* ordered BeTe₀.₇₅S₀.₂₅ in #6: mBJ effective mass of electrons 0.47 m_0
* LuMgNS in #123: r²SCAN effective mass of electrons 0.31 m_0
* ordered Ga₀.₆Al₀.₄P₀.₂As₀.₈ in #160: AM05 effective mass of electrons 0.08 m_0
* ZnBr3 in C2: GAM (remark: doubtful) effective mass of electrons 1.60 m_0
* Li₃NbSe₂Te₂ in #35: GGA-PBEsol effective mass of electrons 1.33 m_0
* AlCu₃Ga₂O₆ in #12: GGA-PBEsol effective mass of electrons 0.53 m_0
* ordered WSe₀.₇₅S₀.₇₅Te₀.₅ in #1: r²SCAN+D3(BJ) effective mass of electrons 0.52 m_0
* SrCu2Te2 in P-3m1: BEEF-vdW (remark: doubtful) effective mass of electrons 0.25 m_0
* AuCuSb₂Se₄ in #82: r²SCAN effective mass of electrons 0.60 m_0
* At₃Ba₄H₄I in #107: r²SCAN effective mass of electrons 0.50 m_0
* BrGaI₂ in #12: r²SCAN effective mass of electrons 0.75 m_0
* Ba₆SSe₃Te₂ in #12: vdW-DF-C09 (remark: doubtful) effective mass of electrons 0.36 m_0
* As₂MgO₆ in #162: TPSS effective mass of electrons 0.35 m_0
* KVBr4Cl2 in I-4m2: DFT-LDA effective mass of electrons 1.55 m_0
* Ca₂S₃Sn in #164: r²SCAN effective mass of electrons 0.36 m_0
* BaO₈P₂Ti in #164: BEEF-vdW (remark: doubtful) effective mass of electrons 1.34 m_0